Q: What does r2SCAN give for CoIrCu4In6 in C2/m (remark: doubtful: the cell and its end members may not have kept one structure)?
A: The energy relative to the composition-weighted average of CoCu2In3 and IrCu2In3 in their P-3m1 forms is 0.552 meV per atom.